Calculated properties

HSE06 predicts that LiFeO2 (C2/m) has a calculated band gap of 2.16 eV.